Calculated properties

With ωB97M-V//ωB97X-D3(BJ), we obtain for the gas-phase dissociation Si(nPr)⁻ → Si⁻ + nPr (remark: not checked against measurements) a ΔE_diss(0 K) of 2.34 eV. With ωB97M-V//ωB97X-D3(BJ), we obtain for the gas-phase dissociation Ga(GeH3)Cl2⁺ → GaCl2⁺ + GeH3 (remark: not checked against measurements) a ΔE_diss(0 K) of 1.31 eV. Calculations on the gas-phase dissociation Hthd⁺ → thd⁺ (rearranged) + H (parent molecule: 2,2,6,6-tetramethyl-3,5-heptanedione (enol), thd: the neutral radical of the 2,2,6,6-tetramethyl-3,5-heptanedionato ligand) with ωB97M-V//ωB97X-D3(BJ) (remark: not checked against measurements) yield a ΔE_diss(0 K) of 1.89 eV. Calculations on gas-phase elimination of atomic fluorine from SiHFClI⁺ yielding SiHClI⁺ with ωB97M-V//ωB97X-D3(BJ) (remark: not checked against measurements) yield a ΔE_diss(0 K) of 4.19 eV.